Zr5Si2As (Fmmm), neutral N interstitial, 32-atom cell | LDA | density of electronic states g(E) within roughly 0.4 eV on either side of the Fermi level 0.732 states/eV per atom